DFT results

With r2SCAN with HSE06 band edges, we obtain for a Mg dopant on a Sc site in Sm2CoScO6 in P21/c (remark: further charges may be stable) a N_unpaired (q = 0) of 1 and a N_unpaired (q = -1) of 0.00.

With r2SCAN with HSE06 band edges, we obtain for interstitial Ga in Y3Ga5O12 in Ia-3d a N_unpaired (q = +3) of 0.00, a N_unpaired (q = +2) of 1 and a N_unpaired (q = +1) of 0.00.

With r2SCAN with HSE06 band edges, we obtain for a native Cu interstitial in CuNbO3 in P21/c a N_unpaired (q = +2) of 1 and a N_unpaired (q = +1) of 0.00.

With r2SCAN+rVV10 with HSE06 band edges, we obtain for Se on Cl's site in C11H16Cl3N5Pd in P-1 (site 2i at 0.05 0.89 0.79) a N_unpaired (q = +1) of 2, a N_unpaired (q = 0) of 1 and a N_unpaired (q = -1) of 0.00.